## wurtzite-derived Mg2N3P
r²SCAN+rVV10 results
compression modulus: 164 GPa